First-principles data

hexagonal ZnO (P63mc) with Mo substituting for 2.78% of the Zn atoms (1.2×10²¹ cm⁻³), periodic dopant array, charge state q = 0, cell fixed to the undoped r2SCAN lattice, local symmetry 3m, no SOC; TASK on r2SCAN geometries (remark: not checked against measurements; dopant states pin the Fermi level, so the carrier count is an estimate); computed mean energy of the majority-spin Mo d level in the gap (above the valence band edge): 1.30 eV; computed bottom of the majority-spin Mo d level in the gap (above the valence band edge): 1.28 eV; computed top of the majority-spin Mo d level in the gap (above the valence band edge): 1.33 eV; filling of the majority-spin Mo d level in the gap: 100 %; share on Mo of the majority-spin Mo d level in the gap: 70 %
ZnO in the P63mc structure containing 8.8×10²⁰ molybdenum impurities per cubic centimeter on 2.08% of the zinc lattice positions, periodically repeated neutral dopants, lattice constants fixed at the undoped r2SCAN values, no SOC; LAK on r2SCAN geometries (remark: not checked against measurements); computed mean energy of the majority-spin Mo d level in the gap (above the valence band edge): 0.77 eV; computed bottom of the majority-spin Mo d level in the gap (above the valence band edge): 0.77 eV; computed top of the majority-spin Mo d level in the gap (above the valence band edge): 0.770 eV; filling of the majority-spin Mo d level in the gap: 100 %; share on Mo of the majority-spin Mo d level in the gap: 67 %